DFT results

ReMoS₄ (space group Cm) by DFT-LDA → calculated Eg 0.00 eV
InAlP2 (space group P3m1), (11-20) surface, 14.0 Å film by HSE06@PBE → calculated Eg 1.97 eV; vs experimental value: Al0.5In0.5P (alloy, F-43m): smallest direct gap 2.61 eV (film, 6e+17 carriers per cm³, p-type cladding layer in laser structure, photoreflectance)
In2GaAs3 (space group I-4m2) by HSE → calculated Eg 0.63 eV
ordered W₀.₅Mo₀.₅TeSe (space group Pm) by DFT-LDA → calculated Eg 0.73 eV
zinc blende AlP (space group F4̄3m) by PBEsol+D3(BJ) → calculated Eg 1.40 eV; vs experimental value: band gap 2.5 eV (sphalerite, 298 K)
(110)-oriented zinc blende Si₀.₅Ge₀.₅ surface (space group F4̄3m), slab thickness 5.9 Å, H-passivated by PBE0@PBE → calculated Eg 2.82 eV; vs experimental value: Si0.5Ge0.5 (alloy, amorphous): optical gap 1.43 eV (film, hydrogenated a-Si,Ge:H, about 50 at.% Ge, magnetron sputtered, Tauc plot)
Sn3S4Se2 (space group C2/m), sheet, 1 layer by GGA-PBE → calculated Eg 0.97 eV
In6Se5S (space group Cm), sheet, 2 layers by HSE06@PBE → calculated Eg 1.69 eV